[r2SCAN+rVV10] Si2N2O on Si(001), Si dangling bond (backed by three Si, a centre of the Pb family) near the interface, 0.8 Å into the Si from interface 1, total charge 0, reaction: Si• + H2O → Si-OH + H (remark: one path at one site in one model; the bonds that change differ from those named; the released atom ends up bonded, not free; not checked against measurements): energy at the top of the minimum-energy path relative to the unreacted neutral dangling bond and isolated H2O = 0.71 eV
[HSE06] Ga dangling bond with two As and one O back-bond near the Al2O3/cation-terminated In0.5Ga0.5As(001) interface, 0.5 Å into the In0.5Ga0.5As from interface 1, the upper cation-terminated (001) face of In0.5Ga0.5As against Al2O3, total charge 0, reaction: Ga• + H2O → Ga-OH + H (remark: one path at one site in one model; the dangling bond's spin starts on another atom; the released atom ends up bonded, not free; not checked against measurements): energy at the top of the minimum-energy path relative to the unreacted neutral dangling bond and isolated H2O = 0.75 eV
[RPBE] a Si dangling bond (backed by three O) near the interface of SiO2 on the polar faces of 4H-SiC, 4.6 Å into the amorphous SiO2 from interface 1, the Si face, (0001), of 4H-SiC against SiO2, total charge 0, reaction: Si• + H2O → Si-OH + H (remark: one path at one site in one model; a higher saddle may be missing; more than one step, with one saddle converged; not checked against measurements): energy at the top of the minimum-energy path relative to the unreacted neutral dangling bond and isolated H2O = 0.60 eV